Simulation summary

The recoil ejection of SiF from the surface of initially bare Si(100), with buckled dimers (p(2×2)), then modified (added HF: 3.4 per nm²) (kick along the outward normal to the group SiF as a whole, which has 3 Si-Si bonds to the surface and whose Si lies 1.51 Å below the highest atom, 1.18 nm² cell at 0 K) was studied in RPBE on r2SCAN geometries (remark: the same calculation in r2SCAN missed its lab check on differences between elements' cohesive energies), where its rigid separation energy of neutral SiF from the surface (no atoms relaxed) equals 5.68 eV.